| crystal | space group | method | result |
|---|---|---|---|
| TaPt6Pb | P4/mmm | optB88-vdW | density of states within about 0.2 eV of the Fermi level 0.582 states/eV per atom |
| rubidium indium bismuth bromide Rb2InBiBr6 | Fm-3m | LAK | mean electron effective mass 0.20 electron masses |
| TiNi2Ga | P4/mmm | HSE06 hybrid DFT | density of states within about 0.2 eV of the Fermi level 0.509 states/eV per atom; mean Fermi velocity 3.861 10⁵ m/s |
| molybdenum zinc carbide Mo2ZnC | R3m | r2SCAN meta-GGA | formation energy -0.05 eV per atom |